| Crystal | Symmetry | Case | Method | Average DOS within approximately ±0.2 eV of the Fermi level [states/eV per atom] | E$_{strained}$ − E$_{unstrained}$ [meV atom⁻¹] | Mean biaxial stress (tension positive) [GPa] |
|---|---|---|---|---|---|---|
| tetragonal TaWRu$_3$Co$_3$ | #99 | -1.5% biaxial strain in the (001) plane | revTPSS | 0.771 | 8.218 | -7.051 |